DFT results

Cs2HfClBr5 in I4mm by PET-MAD-S 1.6 (machine-learned potential) -> volume 35.5 Å³/atom